First-principles data

## As3CsHg2Mg2 in Pmmm
HSE06 hybrid DFT results
volume: 28 Å³/atom

## IrO12Sc6 in R-3
MACE-MPA-0+D3(BJ) (machine-learned potential) results
volume: 11 Å³/atom

## Al8Ti in I4/mmm
PET-MAD-S 1.6 (machine-learned potential) results
volume: 16 Å³/atom

## EuPdP in P63/mmc
MACE-MPA-0 (machine-learned potential) results
volume: 21 Å³/atom